Compound, Space group, Method, E_f [eV per atom]
intermetallic MgTiNb2, No. 194, DFT-r2SCAN, 0.2
sodium molybdenum selenide Na4MoSe5, No. 2, DFT-r2SCAN, -0.9
Gd3O4, I4/mmm, DFT-r2SCAN, -3.3
intermetallic Mn3InAl5, No. 63, DFT-r2SCAN, -0.2
intermetallic Mn2Ga3, No. 139, DFT-r2SCAN, -0.1
CoScVO4, Imma, r2SCAN+U, -2.7
iron beryllium silicide FeBeSi, No. 43, DFT-r2SCAN, -0.3
NiTi2V2N3, P-3m1, DFT-r2SCAN, -1.2